First-principles data

Crystal & Symmetry & System & Method & Remark & ⁶⁹Ga quadrupole coupling constant [MHz] & ∫(ρ↑ − ρ↓) dV over the atom's Voronoi cell [electrons] \\
\hline
GaN & - & V_Ga-Si_Ga complex, charge -1, spin 1/2, about C1 symmetry, nucleus: Ga with 4 N at 1.92 to 1.95 Å, 1.93 Å from the atom with the most spin & DD-PBE0 on HSE06 geometries & - & -12.3 & -0.002 \\
InGaZnO4 & P2/m, monoclinic & point defect P_O, Ga and Zn ordered in rows, charge 0, spin 1/2, on the O site with 2 Ga and 2 Zn at a mean 2.03 Å, about Cs symmetry, nucleus: Ga with 3 O at 1.84 to 1.90 Å and 1 P at 2.21 Å, 2.21 Å from the atom with the most spin, mean of 2 alike & DD-PBE0 on HSE06 geometries & this charge is never the stable one & 21.9 & 0.001 \\